Computed values

transition-state theory on rev-vdW-DF2//r²SCAN+rVV10 run on non-crystalline Al2O3 with 7.2 surface OH groups per square nanometer, reaction O-[C2H5]* + MoCl5 → O-MoCl4* + [C2H5]Cl at a full inhibitor layer of iodoethane (bound by EtI + H* → C2H5* + HI; 4.5 per nm²), at a gas pressure of 10 Pa, in a 1.11 nm² simulation cell (remark: not checked against measurements; from a constrained structure, not a true saddle; one patch of a glass that a learned potential made; the slab has a lower form; with estimated vibrations) finished: lg(r_net / s⁻¹) per site, competing pathways excluded, T = 250 °C = -20.1, lg(r_net / s⁻¹) per site, competing pathways excluded, T = 400 °C = -16.2, lg(r_net / s⁻¹) per site, competing pathways excluded, T = 550 °C = -13.7